First-principles data

1. Ru(0001), with a quarter layer of O in hcp hollows (2×2), surface Ru atom (bonded to H, O and 9 Ru, and to N of the adsorbate; 0.9 Å below the adsorbate-free surface's top heavy atom) beside the adsorbed product of the step NH3 → NH2* + H* (NH3 dissociates at a bond to H), coverage 0.99 per nm²: r2SCAN on r2SCAN+rVV10 geometries (remark: the product may have lower forms) Bader charge of Ru (ground state) 0.43 e, Bader charge of Ru (with the core hole, counting its charge) 0.10 e
2. clean RuAl(110), surface Ru atom (bonded to 6 Al and 4 Ru, and to Cl and Al of the adsorbate; 0.1 Å above the adsorbate-free surface's top heavy atom) beside reacted AlMeCl2 (split into CH3AlCl (on Ru) and Cl (on Al and Ru)), areal coverage of 1.00 per square nanometer: r2SCAN on r2SCAN+rVV10 geometries (remark: other products may be lower) Bader charge of Ru (ground state) -1.69 e, Bader charge of Ru (with the core hole, counting its charge) -1.50 e